Simulation summary

crystal, symmetry, theory, remark, energy of mixing from SrCdCr2O8 and BaCdCr2O8 in the I-4m2 structure [meV/atom]
BaSrCd2Cr4O16, P-4m2, HSE06, doubtful: the cell and its end members may not have kept one structure, 3.592